DFT results

Calculations on H interstitial near the amorphous HfO2/amorphous SiO2 interface (0.4 Å into the amorphous SiO2 from interface 2, bonded to 1 O at charge +1, bonded to 1 Si at charge -1) with HISS (remark: one site in one model; a metastable level in HSE06; the H stays a proton, with its electrons on the stack's own atoms; not converged with the cell's size; its depth differs with its charge; the same calculation in HSE06 missed its lab check) yield a transition level above valence band of amorphous HfO2 (0/-1) of 2.79 eV.
With HISS, we obtain for V_O defect in the interface region of a-HfO2 on a-Al2O3 (1.0 Å into the amorphous Al2O3 from interface 2, at a site bonded to 2 Al + 1 Hf) (remark: one site in one model; not converged with the cell's size; a lower structure may be missing; the same calculation in HSE06 missed its lab check) a transition level above valence band of amorphous HfO2 (+2/0) of 4.44 eV.